DFT results

SrMgB₂O₅ in P2₁/c by DFT-r2SCAN → percent change of axes for 1 percent of volume (a) 0.70, percent change of axes for 1 percent of volume (b) 0.18, percent change of axes for 1 percent of volume (c) 0.11
In₃AlSb₄ in I4̄2m by r2SCAN+rVV10 → percent change of axes for 1 percent of volume (a) 0.34, percent change of axes for 1 percent of volume (c) 0.33
Zn₅Te₄S in Imm2 by r2SCAN+rVV10 → percent change of axes for 1 percent of volume (a) 0.34, percent change of axes for 1 percent of volume (b) 0.32, percent change of axes for 1 percent of volume (c) 0.35
CdS in P63mc by r2SCAN+rVV10 → percent change of axes for 1 percent of volume (a) 0.34, percent change of axes for 1 percent of volume (c) 0.33
Ba₂LaBiO₆ in C2/m by DFT-r2SCAN → percent change of axes for 1 percent of volume (a) 0.34, percent change of axes for 1 percent of volume (b) 0.38, percent change of axes for 1 percent of volume (c) 0.25
TaPd₂ in Immm by DFT-r2SCAN → percent change of axes for 1 percent of volume (a) 0.50, percent change of axes for 1 percent of volume (b) 0.13, percent change of axes for 1 percent of volume (c) 0.37
CrCoPt₂ in P4/mmm by DFT-r2SCAN → percent change of axes for 1 percent of volume (a) 0.35, percent change of axes for 1 percent of volume (c) 0.31
Sr₃Mo₂O₇ in Immm by r2SCAN+U → percent change of axes for 1 percent of volume (a) 0.27, percent change of axes for 1 percent of volume (b) 0.35, percent change of axes for 1 percent of volume (c) 0.38
Zr5Sb4 in P63/mcm by DFT-r2SCAN → percent change of axes for 1 percent of volume (a) 0.32, percent change of axes for 1 percent of volume (c) 0.35
Ba3SrNb2O9 in P-3m1 by DFT-r2SCAN → percent change of axes for 1 percent of volume (a) 0.18, percent change of axes for 1 percent of volume (c) 0.63
DyCo₃B₂ in P6/mmm by DFT-r2SCAN → percent change of axes for 1 percent of volume (a) 0.32, percent change of axes for 1 percent of volume (c) 0.36
Te₄O₉ in R3̄ by r2SCAN+rVV10 → percent change of axes for 1 percent of volume (a) 0.14, percent change of axes for 1 percent of volume (c) 0.72